Computed values

## reaction Co(iPr-amd)2* + H* → Co(iPr-amd)* + HiPr-amd* on Co(0001), HiPr-amd: N,N'-diisopropylacetamidine, iPr-amd: N,N'-diisopropylacetamidinate
harmonic transition-state theory on r2SCAN+rVV10//rev-vdW-DF2 results
remark: the same calculation in rev-vdW-DF2 missed its lab check on barriers; its magnetic state may differ from rev-vdW-DF2's; DFT didn't follow the whole path
log10 of the backward rate constant in s⁻¹ (300 °C, per site at unit coverages): 7.2

## dissociation of adsorbed SiH2Cl2 into SiH2Cl* and Cl* on the Ni/Si-terminated (111) surface of NiSi at an EtCp precoverage of 1.9 nm⁻², slab cell with a surface area of 1.54 nm²
harmonic transition-state theory on r2SCAN+rVV10//rev-vdW-DF2 results
remark: the same calculation in rev-vdW-DF2 missed its lab check on clean surfaces' barriers; only an estimate, as no saddle converged
log10 of the backward rate constant in s⁻¹ (300 °C, per site at unit coverages): -1.2

## the reaction O2* → 2 O* on Rh(111) precovered with 6.0 P per nm², 1.01 nm² cell
harmonic transition-state theory on optB88-vdW//rev-vdW-DF2 results
remark: the same calculation in rev-vdW-DF2 missed its lab check on clean surfaces' barriers; no saddle, as the path falls straight to the products; may be too fast, as any rise to the separated fragments isn't counted; a reactant or product has no intact minimum
log10 of the backward rate constant in s⁻¹ (300 °C, per site at unit coverages): -18.5

## reaction CuI* → Cu* + I* on Al-terminated θ-CuAl2(001) precovered with 6.8 I per nm², slab cell with a surface area of 1.46 nm²
harmonic transition-state theory on RPBE//rev-vdW-DF2 results
remark: the surface itself rearranges; an adsorbed atom has sunk below the surface; an adsorbed state may be short-lived; the saddle has no imaginary mode on a rigid slab; the saddle is mainly another motion than the bond's breaking; may be too fast, as any rise to the separated fragments isn't counted; a reactant or product has no intact minimum
log10 of the backward rate constant in s⁻¹ (300 °C, per site at unit coverages): 11.2

## the reaction SiH2I2* → SiHI2* + H* on Co/Si-terminated CoSi(100) precovered with 2.6 acac per nm², 1.56 nm² cell, acac: acetylacetonate
harmonic transition-state theory on RPBE//rev-vdW-DF2 results
log10 of the backward rate constant in s⁻¹ (300 °C, per site at unit coverages): 12.1
log10 of the reaction probability per collision from the gas (300 °C, if the layer doesn't block it): -7.5

## step RuCl2* → RuCl* + Cl* on Si-precovered CsCl-type RuSi(110) (Ru/Si termination, 14.4 Si nm⁻²), slab cell with a surface area of 0.97 nm²
harmonic transition-state theory on RPBE//rev-vdW-DF2 results
remark: an adsorbed state may be short-lived; the surface itself rearranges; the saddle has no imaginary mode on a rigid slab; a lower path, on which other bonds change too, may exist
log10 of the backward rate constant in s⁻¹ (300 °C, per site at unit coverages): 3.8

## reaction Ru(EtCp)(dmpd)* → Ru(cyclo[C(CH2CH2)CHCHCHCH])(dmpd)* + H* on Ru(10-11), dmpd: 2,4-dimethylpentadienyl
harmonic transition-state theory on r2SCAN+rVV10//rev-vdW-DF2 results
remark: the same calculation in rev-vdW-DF2 missed its lab check on barriers; an adsorbate's ring lies on the surface, and has nearly left its metal
log10 of the backward rate constant in s⁻¹ (300 °C, per site at unit coverages): -27.3

## the reaction Mo(CH3C(O)CC(CH3)O)(acac)* → Mo(acac)* + CH3C(O)CC(CH3)O* on Mo(110) precovered with 11.4 O per nm², 1.75 nm² cell, acac: acetylacetonate
harmonic transition-state theory on r2SCAN+rVV10//rev-vdW-DF2 results
remark: the same calculation in rev-vdW-DF2 missed its lab check on clean surfaces' barriers; the layer has a lower arrangement that the search missed; the layer rearranges into a higher form than its reference, and a lower one may exist; the barrier may be too low, as DFT didn't follow the whole path
log10 of the backward rate constant in s⁻¹ (300 °C, per site at unit coverages): -13.1

## elementary step Ru(CH3C(CH2)CH3)Cl(CO)3* → RuCl(CO)3* + CH3C(CH2)CH3* over Al–Ru-terminated RuAl(110)
harmonic transition-state theory on RPBE//rev-vdW-DF2 results
remark: the barrier may be far too high, as the path may not begin at the reactant's lowest pose
log10 of the backward rate constant in s⁻¹ (300 °C, per site at unit coverages): 6.4

## elementary step N2H4* → NH2NH* + H* on CH2CHCH2-covered Ir(111) with 2.9 preadsorbed CH2CHCH2 per nm², slab cell with a surface area of 1.03 nm²
harmonic transition-state theory on optB88-vdW//rev-vdW-DF2 results
remark: the same calculation in rev-vdW-DF2 missed its lab check on clean surfaces' barriers; the layer rearranges into a higher form than its reference, and a lower one may exist
log10 of the backward rate constant in s⁻¹ (300 °C, per site at unit coverages): 4.9

## reaction Mo(N(CH3)2)4* → Mo(CH3NCH2)(N(CH3)2)3* + H* on Si-terminated tetragonal MoSi2(112)
harmonic transition-state theory on rev-vdW-DF2 results
remark: this method missed its lab check on barriers
log10 of the backward rate constant in s⁻¹ (300 °C, per site at unit coverages): -0.3
log10 of the reaction probability per collision from the gas (300 °C): 0.0

## the reaction H2* → 2 H* on Si-terminated tetragonal WSi2(112) precovered with 9.6 Cl per nm², 1.24 nm² cell
harmonic transition-state theory on optB88-vdW//rev-vdW-DF2 results
remark: the same calculation in rev-vdW-DF2 missed its lab check on clean surfaces' barriers; the surface itself rearranges; the layer rearranges into a lower form than its reference; the barrier may be far too high, as the path may not begin at the reactant's lowest pose; the saddle has no imaginary mode on a rigid slab; counts from the reactant's rearranged layer; the search may have missed a lower arrangement of the layer; may include a further rebuilding of the surface; DFT didn't follow the whole path
log10 of the backward rate constant in s⁻¹ (300 °C, per site at unit coverages): 6.7

## reaction Hf(NH2)CpCl3* → Hf(HCl)Cp(NH)Cl2* on Hf/N-terminated HfN(100)
harmonic transition-state theory on optB88-vdW//rev-vdW-DF2 results
remark: the same calculation in rev-vdW-DF2 missed its lab check on barriers; an adsorbate's ring lies on the surface, and has nearly left its metal; the path's real top is probably higher; probably too high; only an estimate, as no saddle converged
log10 of the backward rate constant in s⁻¹ (300 °C): 5.2

## the reaction SiH2I2* → SiHI2* + H* on Si-terminated NbSi2(10-12) precovered with 7.8 CH3O per nm², 1.53 nm² cell
harmonic transition-state theory on RPBE//rev-vdW-DF2 results
remark: the surface itself rearranges; includes a transfer of charge that depends on the cell, and is probably overstated; the barrier may be too high, as the path starts above the reactants' lowest state; the layer rearranges into a higher form than its reference, and a lower one may exist; the barrier may be too low, as DFT didn't follow the whole path
log10 of the backward rate constant in s⁻¹ (300 °C, per site at unit coverages): -0.5

## Al(CH3)3* → Al(CH3)2* + CH3* over Al3Sc(111) terminated by Al and Sc, acac precoverage 2.5 nm⁻², 2.03 nm² cell, acac: acetylacetonate
harmonic transition-state theory on RPBE//rev-vdW-DF2 results
remark: the layer rearranges into a higher form than its reference, and a lower one may exist
log10 of the backward rate constant in s⁻¹ (300 °C, per site at unit coverages): 1.3
log10 of the reaction probability per collision from the gas (300 °C, if the layer doesn't block it): -15.3

## Si2H6* dissociation to SiH3SiH2* + H* on the (100) face of Ni-terminated δ-Ni2Si, axes chosen so that b < a < c, carrying 5.7 Cl per nm², slab cell with a surface area of 1.05 nm²
harmonic transition-state theory on rev-vdW-DF2 results
remark: this method missed its lab check on clean surfaces' barriers; the layer rearranges into a higher form than its reference, and a lower one may exist; an adsorbate has partly split; the barrier may be too high, as the path starts above the reactants' lowest state; the saddle has no imaginary mode on a rigid slab
log10 of the backward rate constant in s⁻¹ (300 °C, per site at unit coverages): 4.5

## the reaction SiI2OC(CH3)(CHC(CH3)(O))* → acac* + SiI2* on Co/Si-terminated CoSi2(110), acac: acetylacetonate
harmonic transition-state theory on r2SCAN+rVV10//rev-vdW-DF2 results
remark: the same calculation in rev-vdW-DF2 missed its lab check on barriers; an adsorbate has partly split
log10 of the backward rate constant in s⁻¹ (300 °C, per site at unit coverages): 8.9

## the reaction Pt(CH3)3(Cp)* → Pt(CH2)(CH3)2(Cp)* + H* on Pt(111)
harmonic transition-state theory on RPBE//rev-vdW-DF2 results
remark: an adsorbate's ring lies on the surface, and has nearly left its metal
log10 of the backward rate constant in s⁻¹ (300 °C, per site at unit coverages): 2.2